{"formula": "alpha-BiFeO3", "case": "Na_Fe defect, on 1 of 8 sublattice sites", "xc": "r2SCAN", "lattice constant a [Å]": 5.584, "lattice constant c [Å]": 13.92, "mean distance from the doped site to its 6 nearest neighbours [Å]": 2.231, "change in volume per atom [%]": 0.634}
{"formula": "ordered Mg0.25Hg0.75Te", "sg": "I-42m, tetragonal", "case": "Sb_Te defect, on 1 of 16 sublattice sites", "xc": "r2SCAN", "lattice constant a [Å]": 6.508, "lattice constant c [Å]": 13.20, "mean distance from the doped site to its 4 nearest neighbours [Å]": 2.749, "change in volume per atom [%]": -0.295}
{"formula": "IrCo2Pt", "sg": "P4/nmm", "case": "Cu substituting for Pt, 1 in 8", "xc": "r2SCAN", "lattice constant a [Å]": 3.739, "lattice constant c [Å]": 7.422, "mean distance from the doped site to its 12 nearest neighbours [Å]": 2.685, "change in volume per atom [%]": -0.715}
{"formula": "Th3P4-type La3Se4", "case": "Ba_La defect, on 1 of 12 sublattice sites", "xc": "r2SCAN", "lattice constant a [Å]": 9.156, "mean distance from the doped site to its 8 nearest neighbours [Å]": 3.261, "change in volume per atom [%]": 1.672}
{"formula": "ordered Ga0.75Al0.25P0.5As0.5", "sg": "Amm2, orthorhombic", "case": "Si_Al defect, on 1 of 4 sublattice sites", "xc": "r2SCAN", "lattice constant a [Å]": 3.968, "lattice constant b [Å]": 7.822, "lattice constant c [Å]": 11.03, "mean distance from the doped site to its 4 nearest neighbours [Å]": 2.345, "change in volume per atom [%]": -0.568}
{"formula": "Pt7Ag5", "sg": "Pmm2, orthorhombic", "xc": "r2SCAN", "lattice constant a [Å]": 2.776, "lattice constant b [Å]": 8.456, "lattice constant c [Å]": 8.152}
{"formula": "BaEuFe2O5", "sg": "P4/mmm", "xc": "PBEsol", "remark": "not the ground state", "lattice constant a [Å]": 3.860, "lattice constant c [Å]": 7.373}
{"formula": "ordered Cd0.8Zn0.2O", "sg": "R3m, rhombohedral", "xc": "r2SCAN", "lattice constant a [Å]": 3.489, "lattice constant c [Å]": 43.65}